DFT results

When the reaction O-H* + Ru(tmm)(CO)3 → O-Ru(CO)3(tmm·H)* (Ru(tmm)(CO)3 = tricarbonyl(trimethylenemethane)ruthenium) at a full inhibitor layer of benzotriazole (bound by benzotriazole + OH* → C6H4N3* + H2O; 2.1 per nm²), less one molecule per cell, on amorphous SiO2 surface with an OH density of 4.1 nm⁻² (1.45 nm² cell) is calculated with rev-vdW-DF2//r²SCAN+rVV10 (remark: not checked against measurements; a lower path may exist; one patch of a glass that a learned potential made; the reference layer relaxed to a lower form; the slab has a lower form), the transition-state energy (relative to the separated reactants) is 0.86 eV, the activation barrier (from the adsorbed state) is 1.52 eV and the shift of the transition-state energy by the inhibitor (inhibited less uninhibited surface, each at its best site) is 0.62 eV.